| Crystal | Symmetry | Functional | Remark | Result |
|---|---|---|---|---|
| Pt2NiGa | P4/mmm | RPA@PBEsol | doubtful: it includes the strain energy of another functional's geometry | formation energy from the elements -0.49 eV per atom |
| Pb3MnBi2O9 | P-3m1 | PBEsol | - | net magnetic moment μ 0.21 μ_B/atom |